## Cu7AgO4 (copper silver oxide) (space group C2/m)
DFT-r2SCAN results
average bond length from Cu to its 2 closest atoms: 1.851 angstrom
average bond length from Ag to its 2 closest atoms: 2.161 angstrom